Calculated properties

Formula & Symmetry & Case & Theory & Remark & Total magnetization of the cell [μB] & Largest atomic spin magnetic moment [μB] \\
\hline
HfS5Se3Sn3 & Pm & bismuth atom occupying a tin lattice site (Bi_Sn) (site 2 of 3), 1/9 substitution & TM & doubtful & 0.499 & 0.045 \\